DFT results

PBEsol predicts that Ca₃EuSn₈ (P3̄m1) has a volumetric mass density of 5.742 g/cm^3, an average nearest-neighbor distance of 2.990 Å, a lattice parameter a of 8.999 Å, a c of 5.039 Å, an average distance between Ca and its 6 nearest neighbours of 3.200 Å and an average distance between Eu and its 6 nearest neighbours of 3.236 Å. PET-OMAD-S (machine-learned potential) gives Hf₃ZrIr₄As₄ (P4̄3m) a heat of formation of -0.85 eV/atom. r²SCAN gives BaIr₂O₆ (P3̄1m) a calculated bandgap of 0.00 eV. optPBE-vdW predicts that Pd6Ge2Si (P-62m) (on the lattice of Ni6Ge2Si) (remark: doubtful: it relaxed to a cell whose proportions differ from the given one's by over 8%) has a density of states N(E) averaged over approximately E_F ± 0.2 eV of 0.186 states/eV per atom. PET-OMAD-S+D3(BJ) (machine-learned potential) predicts that chalcopyrite MgSiAs2 (I-42d) has an average κ_L at room temperature of 5.642 W/m-K, a κ_ph(300 K) perpendicular to the c axis of 5.794 W/m-K, a lattice contribution to the c-axis thermal conductivity at room temperature of 5.337 W/m-K and a directionally averaged lattice thermal conductivity at room temperature without isotope scattering of 5.689 W/m-K. PET-MAD-S 1.6 (machine-learned potential) gives LaSc₂InN₄ (P4/mmm) a lowest zone-center optical phonon frequency (negative if imaginary) of -237.2 1/cm. r²SCAN gives Mg3AlGaS6 (R3m) (remark: without LO-TO splitting) a highest phonon wavenumber at q = 0 (without LO–TO splitting) of 438 1/cm. PBEsol gives La₅YO₉ (P3m1) (remark: without LO-TO splitting) a highest phonon wavenumber at q = 0 (without LO–TO splitting) of 541 1/cm. PET-OMat-S (machine-learned potential) predicts that CuAg₂SnSe₄ (I4̄) has a bulk modulus B of 51 GPa. PBEsol gives Ba₄Ge₃O₁₀ (I4/mmm) (remark: without LO-TO splitting) a highest phonon wavenumber at q = 0 (without LO–TO splitting) of 591 1/cm. PBEsol predicts that CdZn₃S₄ (P3m1) (remark: without LO-TO splitting) has a highest phonon wavenumber at q = 0 (without LO–TO splitting) of 341 1/cm. PBEsol predicts that KInSe (Cmcm) (remark: without LO-TO splitting) has a highest phonon wavenumber at q = 0 (without LO–TO splitting) of 186 1/cm. PBEsol gives Ga2AlN2Sb (P3m1) a density of states N(E) averaged over approximately E_F ± 0.2 eV of 0.208 states/eV per atom. r2SCAN+D3(BJ) gives Pt₂TeS₃ (P3̄m1) a heat of formation of -0.47 eV/atom. r²SCAN predicts that ZrVAl₂ (I4/mmm) has a volume per atom of 16.7 Å^3/atom. HSE06 gives Pd₂P₄S₅O₇ (P1) (remark: doubtful) an electron effective mass of 3.10 m0. PET-OMAD-S (machine-learned potential) predicts that Y3Lu3WO12 (R3) has a G_VRH of 63.91 GPa, a VRH Young's modulus of 165.6 GPa, a max. Γ phonon freq. (computed cell) of 780.1 1/cm, a formation energy referenced to the R3̄ phases of Y₆WO₁₂ and Lu₆WO₁₂ of 7.270 meV atom⁻¹, a Poisson's ratio from the Hill-averaged bulk and shear moduli of 0.296 and a longitudinal acoustic velocity (polycrystalline average) of 5.321 km/s. PBEsol predicts that LaCu (R3̄m) has a density of states N(E) averaged over approximately E_F ± 0.2 eV of 1.094 states/eV per atom, an unscreened plasma frequency along c of 3.218 eV, a (ρλ)_avg over directions of 13.33 10⁻¹⁶ Ω m², a ρλ perpendicular to the c-axis of 12.71 10⁻¹⁶ Ω m² and an out-of-plane (c-axis) ρλ product of 14.76 10⁻¹⁶ Ω m². PBEsol predicts that CsRbLi2TiSe4 (P2) has a calculated E_g^dir of 1.891 eV. PBEsol gives In2AsN (P4/mmm) (at 2 GPa) a lowest zone-center optical phonon frequency (negative if imaginary) of -167.2 1/cm. SCAN predicts that K₂Na₂SnO₄ (C2/m) (remark: doubtful: it includes the strain energy of another functional's geometry) has a heat of formation of -1.67 eV/atom. MS-PBEl predicts that D1a WNi₄ (-2.4% uniaxial strain along [110]) has a density of states N(E) averaged over approximately E_F ± 0.2 eV of 0.931 states/eV per atom. PET-OMAD-S (machine-learned potential) predicts that ZrAuAl (P63/mmc) has a heat of formation of -0.65 eV/atom. PBEsol gives CaZnAl (Imma) a volume per atom of 19.8 Å^3/atom. MS-B86bl gives MgTi₄InN₂ (P6̄m2) a density of states N(E) averaged over approximately E_F ± 0.2 eV of 0.571 states/eV per atom. PET-OMAD-S (machine-learned potential) gives MoSi2-type Ti2Pd (I4/mmm) (-1.5% uniaxial strain along [100]) (remark: without LO-TO splitting) a highest phonon wavenumber at q = 0 (without LO–TO splitting) of 312 1/cm. SevenNet-0 (machine-learned potential) gives TiPtNiZn (I4̄m2) (-1.5% uniaxial strain along [100]) a lowest zone-center optical phonon frequency (negative if imaginary) of 80.28 1/cm. BEEF-vdW predicts that In₂SnSe (I4̄2d) has a heat of formation of -0.21 eV/atom. r²SCAN predicts that W₄Rh (I4/m) has a volume per atom of 15.6 Å^3/atom. TASK gives RhCo₃Pt₂ (P2/m) a magnetization M of 1.35 μB per atom. vdW-DF-cx gives MgZn₂F₆ (P3̄1m) a reciprocal of the direction-averaged inverse hole effective mass of 2.121 m0, a G_VRH of 40.22 GPa, a VRH Young's modulus of 106.0 GPa, a single-crystal elastic constant C11 of 152.5 GPa and a single-crystal elastic constant C12 of 79.04 GPa. PBEsol gives tetragonal SrZrO₃ a heat of formation of -3.37 eV/atom. Measurements on SrZrO3 (Pnma) find a formation enthalpy of -1767.3 kJ/mol, or -3.6634 eV/atom (298 K).